DFT results

TaB (space group Cmcm) / PBEsol / E_f: -0.87 eV atom⁻¹
orthorhombic Mn3Sn2 (space group Pnma), -1.5% equibiaxial strain in (001) / PBEsol / d_max from Sn to its first coordination shell: 3.133 Å / strain perpendicular to the (001) plane: 1.075 %